DFT results

r2SCAN meta-GGA run on Cu2ZrRuO6 (P21) finished: formation enthalpy = -1.66 eV per atom
r2SCAN+rVV10 run on HfNiAs2 (P-3m1) finished: calculated band gap E_g = 0.00 eV
r2SCAN meta-GGA run on Eu2Y2Se5 (Pbam) (remark: the magnetic order is undecided) finished: maximum magnetic moment on an individual atom = 6.85 Bohr magnetons, net magnetization = 0.00 T, absolute value of the spin polarization at E_F = 0.00 %, energy of the lowest non-ferromagnetic order relative to the ferromagnetic state = 0.0 meV per magnetic atom
r2SCAN meta-GGA run on TaAu2 (P6/mmm) finished: D_calc = 18.59 g/cm^3, formation energy ΔE_cp relative to the most competing phases = 43 meV/atom, cohesive energy = 4.99 eV per atom, N(E_F) = 0.27 per eV per atom